Computed values

Crystal; Symmetry; Case; Theory; Remark; Smallest-magnitude principal component of the carbon-13 HFC tensor [MHz]; Intermediate-magnitude principal value of the ¹³C hyperfine tensor [MHz]; ¹³C hyperfine principal value Azz (largest in magnitude) [MHz]; Core polarisation term of the ¹³C isotropic HFCC [MHz]
4H-silicon carbide; -; (B_Si + C_i) complex, 4H polytype, charge 0, spin 1/2, on the hexagonal site of Si, about Cs symmetry, nucleus: C with 1 B at 1.58 Å and 3 Si at 1.86 to 1.95 Å, 2.49 Å from the atom with the most spin, mean of 2 alike; HSE06; -; 43.9; 44.3; 54.1; -2.34
quartz (silica); P3_221; (C_O + Sn_Si) complex, charge -1, spin 1/2, about C1 symmetry, nucleus: C with 1 Si at 1.78 Å and 1 Sn at 2.02 Å, part of the defect and with the most spin; HSE06; -; -11.2; -13.1; 187; -76.0
C; Fd-3m; interstitial C next to interstitial C, charge -1, spin 1/2, about C1 symmetry, nucleus: C with 4 C at 1.49 to 1.58 Å, 4.11 Å from the atom with the most spin; HSE06; -; 47.2; 47.4; 59.3; -3.83
diamond cubic silicon; -; (In_Si + C_i) complex, charge 0, spin 1/2, about Cs symmetry, nucleus: C with 3 Si at 1.80 to 1.83 Å, part of the defect and with the most spin; HSE06; "sensitive to the k-mesh; rough, as it's sensitive to the k-mesh"; 6.93; 8.19; 154; -58.2